* gas-phase conversion of InCl3 to In(NH2NH)Cl2 via protonolysis by N2H4 with release of HCl: PW6B95-D3(BJ)//ωB97X-D3(BJ) Δ_rH(298 K) 94.7 kJ/mol
* gas-phase ligand substitution of TaBr5 with SiH3N(CH3)2, giving Ta(N(CH3)2)Br4 and releasing SiH3Br: r2SCAN-D4//ωB97X-D3(BJ) (remark: not checked against measurements) Δ_rH(298 K) -36.2 kJ/mol
* gas-phase reaction HN(CH3)2 + cyclo[OSiH2OSiH2] → CH3N(CH3)SiH2OSiH2OH, second reactant: a molecular model of a siloxane ring of two Si; surface modeled: silica: PBE0-D3(BJ)//ωB97X-D3(BJ) (remark: not checked against measurements) Δ_rH(298 K) -91.0 kJ/mol
* gas-phase reaction RuCp2 + H2O → RuCp(OH) + CpH: ωB97M(2)//PBE0-D3(BJ) (remark: not checked against measurements) ΔH_rxn at 298 K 296.0 kJ/mol
* vapor-phase conversion of BBr3 and AlCl3 into BBr2Cl and AlBrCl2 by exchange of ligands: ωB97M-V//ωB97X-D3(BJ) (remark: not checked against measurements) Δ_rH(298 K) -10.3 kJ/mol, Gibbs free energy of the products relative to the reactants at 100 °C and 1 bar -16.9 kJ/mol, Gibbs free energy of the products relative to the reactants at 200 °C and 1 bar -18.7 kJ/mol, Gibbs free energy of the products relative to the reactants at 300 °C and 1 bar -20.4 kJ/mol, Gibbs free energy of the products relative to the reactants at 400 °C and 1 bar -22.1 kJ/mol
* gas-phase reaction SiCl3(CH2CH2CH3) + HOSiH2OSiH2OH → SiCl2(CH2CH2CH3)(OSiH2OSiH2OH) + HCl, second reactant: a molecular model of a pair of neighbouring silanols; surface modeled: silica: r2SCAN-D4//ωB97X-D3(BJ) (remark: not checked against measurements) Δ_rH(298 K) -42.7 kJ/mol
* gas-phase reaction Se(OiPr)2 + H2O → Se(OH)(OiPr) + iPrOH: ωB97M-V//PBE0-D3(BJ) (remark: not checked against measurements) ΔH_rxn at 298 K 16.5 kJ/mol, reaction Gibbs energy, Δ_rG, at T = 298 K and p = 1 bar 4 kJ/mol, reaction Gibbs energy, Δ_rG, at T = 500 K and p = 1 bar -6 kJ/mol, reaction Gibbs energy, Δ_rG, at T = 700 K and p = 1 bar -15 kJ/mol
* the gas-phase reaction Nb(CH3O)5 → NbH(CH3O)4 + HCHO: CCSD(T)//PBE0-D3(BJ) (remark: not checked against measurements) Δ_rH(298 K) 204.0 kJ/mol
* gas-phase reaction Ge(NHtBu)4 → Ge(NH2)(NHtBu)3 + Me2C=CH2: r2SCAN-D4//PBE0-D3(BJ) (remark: not checked against measurements) ΔH_rxn at 298 K 54.5 kJ/mol
* abstraction reaction SiHCl3 + CH3 → SiHCl2 + CH3Cl in the gas phase: r2SCAN-D4//ωB97X-D3(BJ) Δ_rH(298 K) 114.8 kJ/mol
* gas-phase reaction Co(iPr-dad)2 → Co(CH3CH(CH3)NCHCHNCHCH3)(iPr-dad) + CH3, iPr-dad: 1,4-diisopropyl-1,4-diazabutadiene: ωB97M-V//PBE0-D3(BJ) (remark: not checked against measurements; spin-contaminated) Δ_rH(298 K) 222.3 kJ/mol
* the gas-phase reaction ZnBr2 + NH3 → ZnBr(NH2) + HBr: ωB97M-V//PBE0-D3(BJ) (remark: not checked against measurements) ΔH_rxn at 298 K 118.8 kJ/mol, reaction Gibbs energy, Δ_rG, at T = 298 K and p = 1 bar 114 kJ/mol, reaction Gibbs energy, Δ_rG, at T = 500 K and p = 1 bar 109 kJ/mol, reaction Gibbs energy, Δ_rG, at T = 700 K and p = 1 bar 103 kJ/mol
* protolysis reaction ScCl3(g) + (CH3)2NNH2(g) → Sc(CH3N(CH3)NH)Cl2(g) + HCl(g): r2SCAN-D4//ωB97X-D3(BJ) (remark: the same calculation in ωB97M-V missed its lab check on transition metals' reaction enthalpies) Δ_rH(298 K) 14.5 kJ/mol
* gas-phase insertion pathway from WCl5 + SiCl2 to W(SiCl3)Cl4: ωB97M-V//ωB97X-D3(BJ) (remark: this method missed its lab check on transition metals' reaction enthalpies; strong spin-orbit coupling is left out) Δ_rH(298 K) -152.2 kJ/mol, Gibbs free energy of the products relative to the reactants at 100 °C and 1 bar -86.7 kJ/mol, Gibbs free energy of the products relative to the reactants at 200 °C and 1 bar -68.7 kJ/mol, Gibbs free energy of the products relative to the reactants at 300 °C and 1 bar -51.0 kJ/mol, Gibbs free energy of the products relative to the reactants at 400 °C and 1 bar -33.3 kJ/mol
* the gas-phase reaction AlH2F → AlHF + H: ωB97M(2)//PBE0-D3(BJ) (remark: not checked against measurements) Δ_rH(298 K) 354.5 kJ/mol
* the gas-phase ligand exchange TiBr4 + AlH3 → TiHBr3 + AlH2Br: PW6B95-D3(BJ)//ωB97X-D3(BJ) (remark: not checked against measurements) Δ_rH(298 K) 16.1 kJ/mol
* gas-phase reaction InCl3 + NH3 → InCl2(NH2) + HCl: ωB97M(2)//PBE0-D3(BJ) (remark: not checked against measurements) ΔH_rxn at 298 K 85.4 kJ/mol
* vapor-phase conversion of ScBr3 and Al(CH3)3 into Sc(CH3)Br2 and Al(CH3)2Br by exchange of ligands: PW6B95-D3(BJ)//ωB97X-D3(BJ) (remark: not checked against measurements) Δ_rH(298 K) 46.1 kJ/mol
* gas-phase reaction Zr(MeCp)2Me(OMe) + NH3 → Zr(MeCp)2Me(NH2) + MeOH: ωB97M(2)//PBE0-D3(BJ) (remark: not checked against measurements) ΔH_rxn at 298 K 66.6 kJ/mol
* the gas-phase reaction In(OtBu)3 → In(OH)(OtBu)2 + Me2C=CH2: ωB97M-V//PBE0-D3(BJ) (remark: not checked against measurements) ΔH_rxn at 298 K 67.1 kJ/mol, reaction Gibbs energy, Δ_rG, at T = 298 K and p = 1 bar 7 kJ/mol, reaction Gibbs energy, Δ_rG, at T = 500 K and p = 1 bar -36 kJ/mol, reaction Gibbs energy, Δ_rG, at T = 700 K and p = 1 bar -79 kJ/mol
* the gas-phase reaction cyclo[C(CH3)(SiH3)CHCHCHCH] → MeCp + SiH3: rev-vdW-DF2//PBE0-D3(BJ) Δ_rH(298 K) 259.4 kJ/mol
* gas-phase reaction Mg(OMe)2 + NH3 → Mg(NH2)(OMe) + MeOH: ωB97M(2)//PBE0-D3(BJ) (remark: not checked against measurements) ΔH_rxn at 298 K 56.2 kJ/mol
* gas-phase reaction Mo(OEt)4 → MoH(OEt)3 + MeCHO: PBE0-D3(BJ) (remark: not checked against measurements) ΔH_rxn at 298 K 125.9 kJ/mol, reaction entropy at a temperature of 298 K and a pressure of 1 bar 191 J/(mol K)
* the gas-phase reaction Ir(iPr-amd)(CO)2 + H2 → IrH(CO)2 + HiPr-amd, iPr-amd: N,N'-diisopropylacetamidinato: r2SCAN-D4//PBE0-D3(BJ) (remark: not checked against measurements) ΔH_rxn at 298 K 184.7 kJ/mol